Crystal	Space group	Case	Functional	Result
(1 1 2) ScIrIn₅ surface	P4/mmm, #123	-	r2SCAN meta-GGA	work function 4.19 eV
Gd2Co7B3	P6/mmm	(10-12) surface	r2SCAN meta-GGA	γ_surf 2.18 J/m²
MgCrO4	Cmcm	-	NEVPT2	Ni(II) ³T2 crystal-field band energy 1.061 eV; position of the ³A_2(³F) → ³T_1(³F) band of Ni²⁺ 1.81 eV; Ni²⁺ ³A_2 → ³T_1(P) transition energy 3.42 eV
CaZr₂Ir₂	I4/mmm, #139	-	r2SCAN meta-GGA	E_f -0.78 eV per atom
Ba₈Sr₂₃ScO₃₂	P4/mmm, #123	-	PBE0	E_f -2.69 eV per atom
Cd2Ir2O7	Fd-3m	neutral O vacancy, O-rich	DFT (PBEsol)	defect formation energy 1.60 eV
chalcopyrite ZnSiP₂	-	-	HSE06+D3	mean atomic volume 18.4 Å³/atom
LaPd3P2	C2/m	-	r2SCAN meta-GGA	E_f -1.00 eV per atom